Computed values

Compound  Symmetry  Case  Functional  ⟨dNN⟩ [Å]  Minimum distance from Hf to its nearest neighbors [Å]  Distance from hafnium to the furthest atom in its first coordination sphere [Å]
hexagonal Hf3Cu4Ge2  No. 189  +3.6% uniaxial strain along [11-20], other dimensions held  r²SCAN  2.534  2.629  3.430